DFT results

honeycomb layered Na3BiNi2O6 | r2SCAN+U | calculated band-gap energy: 1.8 eV
Cd16FeSi15N32 (space group P1, no. 1) | HSE06 hybrid DFT | calculated band-gap energy: 1.1 eV